Computed values

[r2SCAN] Ta3Ni4Si2 in Cmcm: modulus of rigidity = 142 GPa, modulus of elasticity = 357 GPa
[G0W0 with spin-orbit coupling] In3AsSe3 in Pm: calculated bandgap energy = 1.3 eV